Computed values

## pristine Ru(0001) slab, band of the rock of NH2 bonded to N and Ru (mixed with the twist of NH2 bonded to N and Ru; one mode per cell) at the reacting site after the step N2H4 → NHNH2* + H* (N2H4 dissociates at a bond to H), slab model with a cell area of 1.0 nm²
r2SCAN+rVV10 results
remark: the product may have lower forms
share of the named motion in the band: 58 %

## (2×1) phase of H-covered Si(001), band of the rock of BH2 bonded to Ge and Si (mixed with the bend of SiH bonded to three Si; one mode per cell) at the reacting site after the step BH3(g) + H* → BH2* + H2(g) (at a surface Ge atom next to Si), slab model with a cell area of 2.4 nm²
r2SCAN+rVV10 results
remark: the product may have lower forms
share of the named motion in the band: 70 %

## β-Si3N4(0001) with 6.0 NH2 and 6.0 NH per nm², band of the wag of CH2 bonded to C and Si (mixed with the rock of CH3 bonded to C; one mode per cell) at the reacting site after the step N-H* + Si(nPr)Cl3 → N-Si(nPr)Cl2* + HCl, 1.5 nm² cell
r2SCAN+rVV10 results
remark: the product may have lower forms
share of the named motion in the band: 65 %

## (0001) surface of AlN with three quarters of the outermost aluminum atoms bonded to NH₂ and the remainder to NH₃, band of the wag of NH2 bonded to Al (mixed with the torsion of NH2 bonded to Al; motion of the slab's own bonds; the 3rd highest in wavenumber of 3 such; 6 modes per cell), slab model with a cell area of 1.0 nm²
r2SCAN+rVV10 results
remark: the slab has an unscreened polarization field
share of the named motion in the band: 40 %

## amorphous SiO2 with 4.1 OH per nm², band of the bend of OH bonded to Si (mixed with the Si-O stretch of OH bonded to Si; motion of the slab's own bonds; the highest in wavenumber of 4 such; one mode per cell) at the reacting site after the step O-H* + O-MoCl4* → (O)2MoCl3* + HCl (earlier: MoCl5 binds at O-H and loses Cl as HCl), 1.5 nm² cell
r2SCAN+rVV10 results
remark: one small patch, and a learned potential made the glass; the product may have lower forms
share of the named motion in the band: 46 %

## clean Si0.75Ge0.25(001)-2×1, band of the twist of SiH2 bonded to two Si (mixed with the wag of SiH2 bonded to two Si; one mode per cell) at the reacting site after the step Si2H6(g) → Si2H5* + H* (at the two atoms of one dimer (bare Si and bare Si)), slab model with a cell area of 2.4 nm²
r2SCAN+rVV10 results
remark: the product may have lower forms
share of the named motion in the band: 41 %

## a-HfO₂ surface at a coverage of 6.7 F atoms per nm², band of the Hf-F stretch of F bonded to two Hf (mixed with the skeletal bend at Hf bonded to four F and three O; 2 modes per cell), slab model with a cell area of 1.2 nm²
r2SCAN+rVV10 results
remark: one small patch, and a learned potential made the glass; less sure, as it couples to atoms that were held
share of the named motion in the band: 53 %

## hydroxylated α-Al₂O₃(0001) surface with 15.3 bridging OH groups per nm², band of the rock of CH3 bonded to N (mixed with the bend of OH bonded to two Al; the 2nd highest in wavenumber of 3 such; 2 modes per cell) at the reacting site after the step O-H* + SiMe2(NMe2)2 → O-SiMe2(NMe2)* + HNMe2, slab model with a cell area of 1.4 nm²
r2SCAN+rVV10 results
remark: the product may have lower forms
share of the named motion in the band: 54 %

## amorphous InGaZnO4 with 6.9 OH per nm², band of the bend of OH bonded to In and Zn (mixed with the bend of OH bonded to two Zn; the lower in wavenumber of 2 such; one mode per cell), 1.2 nm² cell
r2SCAN+rVV10 results
remark: one small patch, and a learned potential made the glass
share of the named motion in the band: 71 %